Calculated properties

* Sn₇C (Pm, monoclinic): r2SCAN lowest Γ-point phonon frequency excluding acoustic modes (imaginary reported as negative) 27.22 cm-1
* LuCaNaH₆ (P6̄, hexagonal), -1.5% biaxial strain in (0001), no Poisson relaxation: r2SCAN lowest Γ-point phonon frequency excluding acoustic modes (imaginary reported as negative) 52.27 cm-1, average high-frequency dielectric constant 4.246, direction-averaged n(0) 2.061, birefringence (ne − no) 0.036
* ordered Ag₂MgIn₀.₅Ga₀.₅ (P4/mmm, tetragonal): PBEsol lowest Γ-point phonon frequency excluding acoustic modes (imaginary reported as negative) 31.71 cm-1
* ordered In₀.₅Al₀.₅As₀.₅Sb₀.₅ (Pmm2, orthorhombic), +2.4% [010] uniaxial strain: PBEsol lowest Γ-point phonon frequency excluding acoustic modes (imaginary reported as negative) 33.94 cm-1
* In₂SbS (P4/mmm, tetragonal): PBEsol lowest Γ-point phonon frequency excluding acoustic modes (imaginary reported as negative) -57.03 cm-1
* NiLaBaO₄ (I4mm, tetragonal): MACE-MPA-0 (machine-learned potential) lowest Γ-point phonon frequency excluding acoustic modes (imaginary reported as negative) 87.60 cm-1
* Au₅Pt (Cmmm, orthorhombic), -3.6% (100) biaxial strain: PBEsol lowest Γ-point phonon frequency excluding acoustic modes (imaginary reported as negative) 70.77 cm-1
* ordered Hf₀.₅Zr₀.₅O₂ (P4̄m2, tetragonal): PBEsol lowest Γ-point phonon frequency excluding acoustic modes (imaginary reported as negative) 98.34 cm-1, lattice thermal conductivity parallel to c (300 K) 3.368 W m⁻¹ K⁻¹
* ordered Cd₀.₈Zn₀.₂S₀.₂Te₀.₈ (R3m, rhombohedral), -1.5% (112̄0) biaxial strain: PBEsol lowest Γ-point phonon frequency excluding acoustic modes (imaginary reported as negative) 20.58 cm-1
* In₂B₃P₂Sb₃ (Imm2, orthorhombic), in the In₂B₃As₂Sb₃ lattice: PBEsol lowest Γ-point phonon frequency excluding acoustic modes (imaginary reported as negative) -28.20 cm-1
* NbYP₂ (R3̄m, rhombohedral): PBEsol lowest Γ-point phonon frequency excluding acoustic modes (imaginary reported as negative) 136.8 cm-1
* La2PdCu (P4/mmm): MACE-MPA-0 (machine-learned potential) lowest Γ-point phonon frequency excluding acoustic modes (imaginary reported as negative) 40.95 cm-1